Crystal & Symmetry & Case & Method & Atomic volume [A^3/atom] \\
\hline
cubic C$_3$NTi$_4$ & Pm$\bar{3}$m, #221 & +1.6% (001) biaxial strain & PET-MAD-S 1.6 (machine-learned potential) & 10.3 \\
monoclinic CdPb$_5$S$_6$ & C2/m, #12 & - & SevenNet-0 (machine-learned potential) & 26.1 \\